PBE+D3(BJ)+U predicts that a sheet of CuSnO2 (remark: doubtful) has a mean density of states in a window of roughly ±0.2 eV centred on EF of 0.243 states/eV per atom.